{"formula": "orthorhombic Nb2P3Ta", "sg": "#65", "xc": "MACE-MPA-0 (machine-learned potential)", "lowest zone-center optical phonon frequency (negative if imaginary) [1/cm]": -70.13}
{"formula": "tetragonal ordered InAs0.25Sb0.75", "sg": "#115", "case": "at 2 GPa", "xc": "PET-OMAD-S (machine-learned potential)", "lowest zone-center optical phonon frequency (negative if imaginary) [1/cm]": 35.01}
{"formula": "CGeSi14", "sg": "P-42m", "xc": "PET-OMAD-S (machine-learned potential)", "lowest zone-center optical phonon frequency (negative if imaginary) [1/cm]": 97.55}
{"formula": "zinc-blende Si0.5Ge0.5", "case": "+1.5% biaxial strain in the (001) plane", "xc": "SevenNet-0 (machine-learned potential)", "lowest zone-center optical phonon frequency (negative if imaginary) [1/cm]": 326.7}
{"formula": "2H-S2W", "xc": "SevenNet-l3i5+D3(BJ) (machine-learned potential)", "lowest zone-center optical phonon frequency (negative if imaginary) [1/cm]": 20.18}
{"formula": "GaAlAs2", "sg": "P3m1", "xc": "AM05", "lowest zone-center optical phonon frequency (negative if imaginary) [1/cm]": 63.84}
{"formula": "rhombohedral GeTe", "xc": "PBEsol", "lowest zone-center optical phonon frequency (negative if imaginary) [1/cm]": 78.21}
{"formula": "cubic Li4Nb3Ti", "sg": "#229", "case": "-3% biaxial strain in the (111) plane", "xc": "MACE-MPA-0 (machine-learned potential)", "lowest zone-center optical phonon frequency (negative if imaginary) [1/cm]": 37.72}
{"formula": "monoclinic Ge2Sc2SeTe4", "sg": "#8", "xc": "PBEsol", "lowest zone-center optical phonon frequency (negative if imaginary) [1/cm]": 41.15}
{"formula": "ScAlN2", "sg": "P-6m2", "case": "+1.5% shear strain between [1-100] and [0001]", "xc": "LDA", "lowest zone-center optical phonon frequency (negative if imaginary) [1/cm]": -49.36, "mean electronic dielectric constant ε∞": 6.264}
{"formula": "monoclinic ordered Ta0.75Nb0.25NO", "sg": "#8", "xc": "PET-OMat-S (machine-learned potential)", "lowest zone-center optical phonon frequency (negative if imaginary) [1/cm]": 73.59}
{"formula": "zinc-blende AsGa", "sg": "#216", "case": "+2% uniaxial strain along [111]", "xc": "PBE", "lowest zone-center optical phonon frequency (negative if imaginary) [1/cm]": 246.8}
{"formula": "HfZrO4", "sg": "P-4m2", "xc": "PBE", "lowest zone-center optical phonon frequency (negative if imaginary) [1/cm]": 62.54}
{"formula": "cubic NiSi2", "sg": "#225", "case": "-4.5% uniaxial strain along [001]", "xc": "PBEsol", "lowest zone-center optical phonon frequency (negative if imaginary) [1/cm]": 307.6}
{"formula": "MoSe2", "case": "2D form", "xc": "LAK", "lowest zone-center optical phonon frequency (negative if imaginary) [1/cm]": 163.4}
{"formula": "trigonal H3Li2Na", "sg": "#164", "xc": "PBEsol", "lowest zone-center optical phonon frequency (negative if imaginary) [1/cm]": 160.9, "mean electronic dielectric constant ε∞": 3.918}